formula & case & functional & remark & 0 K thermochemical threshold energy [eV] \\
\hline
gas-phase dissociative electron attachment e⁻ + MgMe(OH) → MgMe⁻ + OH & - & CCSD(T)//ωB97X-D3(BJ) & not checked against measurements & 3.90 \\
IrF + Cl⁺ + 2e⁻ channel in the electron ionization of gas-phase IrFCl & - & ωB97M-V//ωB97X-D3(BJ) & not checked against measurements; includes a large, rough spin-orbit shift & 17.04 \\
WO2 + O⁺ + 2e⁻ channel in the electron ionization of gas-phase WO3 & - & ωB97M-V//ωB97X-D3(BJ) & not checked against measurements; spin-contaminated & 19.79 \\
ZrH2Cl + H⁺ + 2e⁻ channel in the electron ionization of gas-phase ZrH3Cl & - & ωB97M-V//ωB97X-D3(BJ) & not checked against measurements; a structure keeps a stray imaginary mode & 16.49 \\
e + Bi(SH)3 → SH + Bi(SH)2+ + 2e (dissociative ionization, gas phase) & - & ωB97M-V//ωB97X-D3(BJ) & not checked against measurements & 9.63 \\
the gas-phase dissociative ionization e⁻ + MnCp2 → MnCp + Cp⁺ + 2 e⁻ & - & B2GP-PLYP-D3(BJ)//ωB97X-D3(BJ) & not checked against measurements; a ground state's spin is unsure & 10.97 \\
the gas-phase dissociative electron attachment e⁻ + Ti(O)H2 → Ti(O)H + H⁻ & - & B2GP-PLYP-D3(BJ)//ωB97X-D3(BJ) & not checked against measurements & 2.19 \\
LaBr + O⁺ + 2e⁻ channel in the electron ionization of gas-phase LaOBr & - & r2SCAN-D4//ωB97X-D3(BJ) & not checked against measurements; a ground state's spin is unsure & 21.37 \\
SnClI + I⁺ + 2e⁻ channel in the electron ionization of gas-phase SnClI2 & - & r2SCAN-D4//ωB97X-D3(BJ) & not checked against measurements & 11.46 \\
electron-impact ion-pair formation from gas-phase CF3CH2OCF2CHF2 yielding CHF2CF2O⁻ and rearranged CF3CH2⁺ & parent molecule: 1,1,2,2-tetrafluoroethyl 2,2,2-trifluoroethyl ether & r2SCAN-D4//ωB97X-D3(BJ) & not checked against measurements & 8.41 \\
gas-phase dissociative ionization e⁻ + Al(vinyl)Cl → AlCl⁺ + C2H3 + 2 e⁻ & - & PBE0-D3(BJ)//ωB97X-D3(BJ) & not checked against measurements & 11.01 \\
gas-phase dissociative ionization e⁻ + PMe2(iPr) → PMe(iPr)⁺ + CH3 + 2 e⁻ & - & PBE0-D3(BJ)//ωB97X-D3(BJ) & not checked against measurements & 10.36 \\
the gas-phase dissociative electron attachment e⁻ + TiClBr3 → TiBr3⁻ + Cl & - & r2SCAN-D4//ωB97X-D3(BJ) & not checked against measurements & 2.13 \\
the gas-phase dissociative electron attachment e⁻ + HfO2 → HfO⁻ + O & - & r2SCAN-D4//ωB97X-D3(BJ) & not checked against measurements & 5.02 \\
gas-phase dissociative electron attachment e⁻ + EtNH2 → CH2NH2⁻ + CH3 & parent molecule: ethylamine & CCSD(T)//ωB97X-D3(BJ) & not checked against measurements & 3.97 \\
the gas-phase dissociative electron attachment e⁻ + ICl → I + Cl⁻ & - & ωB97M-V//ωB97X-D3(BJ) & not checked against measurements & -1.55 \\
gas-phase dissociative electron attachment e⁻ + InCl(NMe2)2 → In(NMe2)2⁻ + Cl & - & ωB97M-V//ωB97X-D3(BJ) & not checked against measurements & 2.03 \\
HfCl2I⁻ formation by electron attachment to gas-phase HfCl3I with loss of a neutral chlorine atom & - & CCSD(T)//ωB97X-D3(BJ) & not checked against measurements & 3.72 \\
the gas-phase ion-pair formation e⁻ + TiCl2(NH2)2 → TiCl2(NH2)⁺ + NH2⁻ + e⁻ & - & B2GP-PLYP-D3(BJ)//ωB97X-D3(BJ) & not checked against measurements & 10.81 \\
the gas-phase dissociative electron attachment e⁻ + GeCl(OH)2 → Ge(OH)2 + Cl⁻ & - & B2GP-PLYP-D3(BJ)//ωB97X-D3(BJ) & not checked against measurements & -1.70 \\
the gas-phase dissociative electron attachment e⁻ + YH → Y + H⁻ & - & r2SCAN-D4//ωB97X-D3(BJ) & not checked against measurements; an atom's spin-orbit lowering may be too small & 1.82 \\
the gas-phase dissociative electron attachment e⁻ + GeMe3I → GeMe2I + CH3⁻ & - & ωB97M-V//ωB97X-D3(BJ) & not checked against measurements & 3.28 \\
the gas-phase dissociative ionization e⁻ + MoCpH → MoH + Cp⁺ + 2 e⁻ & - & B2GP-PLYP-D3(BJ)//ωB97X-D3(BJ) & not checked against measurements; a ground state's spin is unsure & 11.53 \\
the gas-phase dissociative ionization e⁻ + SiF(OSiH3) → Si(OSiH3) + F⁺ + 2 e⁻ & - & r2SCAN-D4//ωB97X-D3(BJ) & not checked against measurements & 23.98 \\